detailed balance with unit sticking on r²SCAN+rVV10//rev-vdW-DF2 predicts that CH3CCC(CH3)O adsorbed on Ru/Si-terminated CsCl-type RuSi(110) (remark: the same calculation in rev-vdW-DF2 missed its lab check on binding energies) has a desorption rate constant at 200 °C, log10(k/s⁻¹) of -7.9, a desorption rate constant at 300 °C, log10(k/s⁻¹) of -3.0 and a desorption rate constant at 400 °C, log10(k/s⁻¹) of 0.4.